lone Ag adatom at a step of Pt(100) whose edge runs along a close-packed row by r²SCAN+rVV10 (remark: the program warned about an electronic state) => adatom energy at the step bottom relative to the terrace -0.198 eV
diamond cubic silicon (#227), defect pair of a substitutional Se atom and a substitutional Ge atom (Se<sub>Si</sub>–Ge<sub>Si</sub>), net spin 1 μB at charge +1 and 0 μB at charge 0 by r²SCAN (remark: such energies were too low in their lab check) => classical (Franck-Condon) emission energy for radiative electron capture at charge +1 0.17 eV, vertical optical ionization energy, electron to the conduction band, initial charge state 0 0.20 eV, E<sub>em</sub>^vert (h⁺ capture, initial q = 0) 0.58 eV, vertical photoionization energy for hole emission from charge state +1 0.61 eV
loss of one H atom from adsorbed CH<sub>3</sub>CHCHC to the Rh(100) surface, leaving CH<sub>3</sub>CCHC* and H* by optB88-vdW//rev-vdW-DF2 (remark: not checked against measurements) => reaction energy relative to isolated adsorbed species, without coadsorbate interactions 0.17 eV
amorphous gallium zinc oxide with an atomic Ga:Zn ratio of 2:1, O atom (bonded to 2 Ga and 1 Zn; 3.06 Å from the defect) at an O vacancy holding one H (charge +1; as H on metal; the missing O was bonded to 2 Ga and 1 Zn; nearest metals Zn at 1.7 Å, Ga at 1.8 Å, Ga at 3.1 Å, Ga at 3.3 Å and Ga at 3.3 Å) by HSE06 on r²SCAN geometries (remark: such values missed their lab check; a learned potential made the glass) => ¹⁷O QCC (C_Q) -4.69 MHz